second transition state in the aqueous cleavage of the Si-H bond of Si(GeH3)(OH)2-H (a cluster model of SiGe) by HF2⁻, 3 further explicit waters, etchant at 1 mol/L, associative path; at this point: Si-H breaks and H transfer; ωB97M-V/SMD//B3LYP-D4; Si(central)–H(leaving) Wiberg index: 0.34; q_IAO(central Si): 1.50 e; net atomic charge of the leaving H from IAO population analysis: -0.33 e
intermediate in the aqueous cleavage of the Si-H bond of Si(BH3⁻)(SiH3)(OH)-H (a cluster model of silicon with boron) by HF, 3 further explicit waters, etchant at 1 mol/L, associative path; at this point: adduct; ωB97M-V/SMD//B3LYP-D4; Si(central)–H(leaving) Wiberg index: 0.78; q_IAO(central Si): 0.86 e; net atomic charge of the leaving H from IAO population analysis: -0.29 e; WBI of the newly formed Si–F bond: 0.32
intermediate in the aqueous oxidation of the Si-H bond of Si(NH2)3-H (a cluster model of hydrogen-rich nitride or polysilazane) by peracetic acid, 3 further explicit waters, etchant at 1 mol/L, multistep oxidation; at this point: adduct; ωB97M-V/SMD//B3LYP-D4; Si(central)–H(leaving) Wiberg index: 0.81; q_IAO(central Si): 1.50 e; net atomic charge of the leaving H from IAO population analysis: -0.23 e; WBI of the newly formed Si–O bond: 0.50
second transition state in the aqueous cleavage of the Si-H bond of Si(OSiH3)3-H (a cluster model of silicon's native oxide) by two HF, 3 further explicit waters, etchant at 1 mol/L, its parts already together, associative path; at this point: Si-H breaks and 2 H transfers; ωB97M-V/SMD//B3LYP-D4; Si(central)–H(leaving) Wiberg index: 0.34; q_IAO(central Si): 1.83 e; net atomic charge of the leaving H from IAO population analysis: -0.24 e
first transition state in the aqueous cleavage of the Si-H bond of SiH(GeH3)F-H (a cluster model of SiGe) by water, 3 further explicit waters, in pure water, associative path; at this point: Si-O forms and 2 H transfers; ωB97M-V/SMD//B3LYP-D4; Si(central)–H(leaving) Wiberg index: 0.89; q_IAO(central Si): 0.97 e; net atomic charge of the leaving H from IAO population analysis: -0.20 e; Wiberg bond index (WBI) for the incipient Si–O bond: 0.45
first intermediate in the aqueous cleavage of the Si-H bond of Si(GeH3)(OH)2-H (a cluster model of SiGe) by F⁻, 3 further explicit waters, etchant at 1 mol/L, associative path; at this point: adduct; ωB97M-V/SMD//B3LYP-D4; Si(central)–H(leaving) Wiberg index: 0.82; q_IAO(central Si): 1.38 e; net atomic charge of the leaving H from IAO population analysis: -0.23 e; WBI of the newly formed Si–F bond: 0.42
intermediate in the aqueous cleavage of the Si-H bond of Si(GeH3)2F-H (a cluster model of SiGe) by water, 3 further explicit waters, in pure water, associative path; at this point: adduct; ωB97M-V/SMD//B3LYP-D4; Si(central)–H(leaving) Wiberg index: 0.90; q_IAO(central Si): 0.86 e; net atomic charge of the leaving H from IAO population analysis: -0.18 e; WBI of the newly formed Si–O bond: 0.44
second transition state in the aqueous cleavage of the Si-H bond of SiH2(SiH3)-H (a cluster model of silicon) by HF2⁻, 3 further explicit waters, etchant at 1 mol/L, associative path; at this point: Si-H breaks and H transfer; ωB97M-V/SMD//B3LYP-D4; Si(central)–H(leaving) Wiberg index: 0.38; q_IAO(central Si): 0.73 e; net atomic charge of the leaving H from IAO population analysis: -0.28 e